AlCu8 (I4/mmm) | r²SCAN | unscreened plasma energy of free electrons 8.29 eV | least unscreened plasma energy over polarisations 8.15 eV | lowest plasmon 11.12 eV | plasmonic quality −ε1/ε2 at 633 nm 2.8 | sunlight absorbed by an opaque piece 18 % | daylight through a 10 nm film 46 %
MgPtAl3 (P21/m) | r²SCAN | unscreened plasma energy of free electrons 5.53 eV | least unscreened plasma energy over polarisations 4.68 eV | lowest plasmon 16.74 eV | plasmonic quality −ε1/ε2 at 633 nm 0.50 | sunlight absorbed by an opaque piece 32 % | daylight through a 10 nm film 20 %